We ran HSE06 on r2SCAN+rVV10 geometries on a free-standing (-111) film of 2 cation layers cut from monoclinic (P21/c) HfO2 (bare) (remark: not checked against measurements) and found that its surface energy (mean of both faces) is 1.09 J/m2, its energy with respect to the bulk monoclinic (P21/c) phase is 743.8 meV per cation and its absolute value of the vacuum-level discontinuity across the film is 0.00 eV.

When the 6-cation-layer rutile (P42/mnm) TiO$_2$(100) slab in vacuum (in-plane lattice relaxed, with areas as cut, bare) is calculated with LDA on r2SCAN+rVV10 geometries (remark: not checked against measurements), the surface energy (mean of both faces) is 1.04 J/m2 and the absolute value of the vacuum-level discontinuity across the film is 0.01 eV.

When the (210) surface of PtAl2 (space group Fm-3m) (outer planes as cut: Al2/Pt/Al2/Pt at depths of 0.0/0.7/1.3/2.0 Å) is calculated with r2SCAN+rVV10//rev-vdW-DF2 (remark: not checked against measurements), the surface energy (at mid-range chemical potentials) is 1.80 J/m2.

When a (102) slab of orthorhombic RhSi (rhodium monosilicide) (space group Pnma) (outer planes as cut: Rh/Si/RhSi/Si at depths of 0.0/0.6/0.9/1.3 Å, axes: 5.6 × 3.1 × 6.4 Å) is calculated with rev-vdW-DF2 (remark: not checked against measurements), the surface energy is 2.26 J/m2.

We ran LDA on r2SCAN+rVV10 geometries on an isolated slab with 5 metal-atom layers built from bulk P42/nmc ZrO$_2$ in the (101) orientation (indexed on a 3.6 × 3.6 × 5.2 Å cell, with 4 × (O added as a peroxide) on each face per 45 Å² cell) (remark: not checked against measurements) and found that its surface energy (mean of both faces, relative to the crystal and free O2 at 0 K) is 1.54 J/m2, its energy above the monoclinic bulk (space group P21/c), with O$_2$ referenced to the free molecule at 0 K is 490.7 meV per cation, its bulk energy of the parent phase with respect to monoclinic P21/c bulk is 54.7 meV per cation, its oxygen adsorption energy E$_{ads}$ per adatom in the peroxo configuration, with respect to the clean film and O$_2$ (exothermic if negative) is 0.089 eV and its absolute value of the vacuum-level discontinuity across the film is 0.12 eV.

We ran LDA on r2SCAN+rVV10 geometries on a free-standing (11-20) film of 10 cation layers cut from wurtzite (P63mc) AlN (with 3 HF taken up on each face per 27 Å² cell) (remark: not checked against measurements) and found that its surface energy (mean of both faces, relative to the crystal and free HF at 0 K) is -2.20 J/m2, its ΔE vs. bulk WZ (P63mc) + free HF at 0 K is -366.1 meV per cation and its [E(slab + n HF) − E(bare slab) − n E(HF)]/n is -2.654 eV.

When an m-Hf$_{0.5}$Zr$_{0.5}$O$_2$ (100) slab in vacuum (P21/c, 6 cation layers) (Hf and Zr in alternate planes, with 2 HF taken up on each face per 27 Å² cell) is calculated with one-shot HSE06 on r2SCAN+rVV10 orbitals and geometries (remark: not checked against measurements), the surface energy (mean of both faces, relative to the crystal and free HF at 0 K) is -0.72 J/m2, the energy above the monoclinic bulk (space group P21/c), with HF referenced to the free molecule at 0 K is -205.3 meV per cation and the [E(slab + n HF) − E(bare slab) − n E(HF)]/n is -2.087 eV.

Measurements on Mo (bcc, Im-3m) find a mean surface energy of 2.2 J/m². When a (833) slab of cubic Mo (molybdenum) (space group Im-3m) (unreconstructed, vicinal to (211)) is calculated with LDA on rescaled PBEsol geometries (remark: not checked against measurements), the surface energy is 3.53 J/m2.

When a (111) slab of orthorhombic TiSi (titanium monosilicide) (space group Pnma) (outer planes as cut: Ti/Ti/Si/Ti at depths of 0.0/0.3/0.5/0.7 Å, axes: 6.5 × 3.6 × 5.0 Å) is calculated with r2SCAN+rVV10//rev-vdW-DF2 (remark: not checked against measurements), the surface energy (at mid-range chemical potentials) is 2.98 J/m2.

We ran RPBE//rev-vdW-DF2 on a (221) slab of cubic NiSi$_2$ (nickel disilicide) (space group Fm-3m) (outer planes as cut: Si2/Ni/Si2/Ni at depths of 0.0/0.5/0.9/1.4 Å) (remark: not checked against measurements) and found that its surface energy (at mid-range chemical potentials) is 1.08 J/m2.

We ran LDA on rescaled PBEsol geometries on the crystal surface cut parallel to the (6 5 -1) plane of cubic NiAl (nickel monoaluminide) (space group Pm-3m) (unreconstructed, vicinal to (110)) (remark: not checked against measurements) and found that its surface energy is 2.04 J/m2.

When a (103) slab of tetragonal Al$_3$Ta (tantalum trialuminide) (space group I4/mmm) (outer planes as cut: Al/Al/Ta/Al at depths of 0.0/0.6/1.1/1.7 Å, axes: 3.8 × 3.8 × 8.6 Å) is calculated with RPBE//rev-vdW-DF2 (remark: not checked against measurements), the surface energy (at mid-range chemical potentials) is 1.84 J/m2.

When the crystal surface cut parallel to the (2 2 -1) plane of MoSi$_2$ (moly disilicide) (C11b structure, unreconstructed, vicinal to (110), second lowest-energy edge termination in PBEsol at midway chemical potentials, whose least coordinated atom is Si with 5 neighbours, stoichiometric) is calculated with r2SCAN+rVV10 on rescaled PBEsol geometries (remark: not checked against measurements), the surface energy is 2.71 J/m2.

We ran one-shot HSE06 on r2SCAN+rVV10 orbitals and geometries on a free-standing (101) film of 6 cation layers cut from rutile (P42/mnm) GeO2 (at -2% biaxial strain, bare) (remark: not checked against measurements) and found that its surface energy (mean of both faces, relative to the equally strained crystal) is 1.60 J/m2, its energy relative to the bulk rutile (P42/mnm) phase without strain is 403.2 meV per cation and its energy of the equally strained crystal that it was cut from relative to the bulk rutile (P42/mnm) phase without strain is 32.4 meV per cation.

When the (111) surface of PtSi (space group Pnma) (outer planes as cut: Pt/Si/Si/Pt at depths of 0.0/0.1/0.2/0.3 Å, axes: 5.7 × 3.6 × 6.0 Å) is calculated with r2SCAN+rVV10//rev-vdW-DF2 (remark: not checked against measurements), the surface energy is 1.74 J/m2.

We ran PBEsol on the (153) surface of CoSi2 (fluorite structure, unreconstructed, terrace ending in a whole Si-Co-Si layer, vicinal to (111), lowest-energy edge termination in PBEsol at midway chemical potentials, whose least coordinated atom is Si with 5 neighbours, with 1 more Si atom per period than the crystal and its terraces would have) (remark: not checked against measurements) and found that its surface energy (chemical potentials midway between the pure elements' limits) is 2.08 J/m2.

We ran one-shot HSE06 on r2SCAN+rVV10 orbitals and geometries on a free-standing (100) film of 3 cation layers cut from β (C2/m) Ga2O3 (indexed on a 12.2 × 3.0 × 5.8 Å cell, bare) (remark: not checked against measurements) and found that its surface energy (mean of both faces) is 0.78 J/m2 and its energy relative to the bulk β (C2/m) phase is 287.0 meV per cation.

We ran RPBE//rev-vdW-DF2 on a (10-10) slab of trigonal Al3 Ni2 (space group P-3m1) (outer planes as cut: Al/AlNi/AlNi/Al at depths of 0.0/1.2/2.3/3.5 Å, axes: 4.0 × 4.0 × 4.9 Å) (remark: not checked against measurements) and found that its surface energy (at mid-range chemical potentials) is 1.44 J/m2.

We ran optB88-vdW//rev-vdW-DF2 on a (011) slab of orthorhombic Ni$_2$Si (dinickel silicide) (space group Pnma) (outer planes as cut: Ni2/Ni2/Ni2/Ni2 at depths of 0.0/0.9/1.2/2.0 Å, axes: 5.0 × 3.7 × 7.0 Å) (remark: not checked against measurements) and found that its surface energy (at mid-range chemical potentials) is 3.06 J/m2.

When a free-standing wurtzite (P6_3mc) GaN(10-10) slab with 6 cation layers (2×1 cell, with 3 HF taken up on each face per 33 Å² cell) is calculated with r2SCAN+rVV10 (remark: not checked against measurements), the surface energy (mean of both faces, relative to the crystal and free HF at 0 K) is -0.97 J/m2, the ΔE vs. bulk WZ (P63mc) + free HF at 0 K is -166.4 meV per cation and the [E(slab + n HF) − E(bare slab) − n E(HF)]/n is -2.106 eV.

When a (10-12) slab of hexagonal NbSi$_2$ (niobium disilicide) (space group P6$_4$22) (outer planes as cut: Si/Si2/Si/NbSi at depths of 0.0/0.5/0.9/1.3 Å) is calculated with r2SCAN+rVV10//rev-vdW-DF2 (remark: not checked against measurements), the surface energy (at mid-range chemical potentials) is 2.37 J/m2.

We ran optB88-vdW//rev-vdW-DF2 on a (201) slab of cubic Al1 Pd1 (space group P2$_1$3) (outer planes as cut: Al/Al/Al/Pd at depths of 0.0/0.4/0.7/0.9 Å) (remark: not checked against measurements) and found that its surface energy (at mid-range chemical potentials) is 1.66 J/m2.

We ran optB88-vdW//rev-vdW-DF2 on a (211) slab of tetragonal Al$_3$Ti (titanium trialuminide) (space group I4/mmm) (outer planes as cut: Al/Al/Ti/Al at depths of 0.0/0.4/0.8/1.3 Å, axes: 3.8 × 3.8 × 8.6 Å) (remark: not checked against measurements; the surface reconstructs far from this termination) and found that its surface energy (at mid-range chemical potentials) is 1.86 J/m2.

When a (201) slab of orthorhombic IrSi (iridium monosilicide) (space group Pnma) (outer planes as cut: IrSi/IrSi/Ir/Si at depths of 0.0/1.0/1.2/1.6 Å, axes: 5.6 × 3.3 × 6.3 Å) is calculated with r2SCAN+rVV10//rev-vdW-DF2 (remark: not checked against measurements), the surface energy is 2.81 J/m2.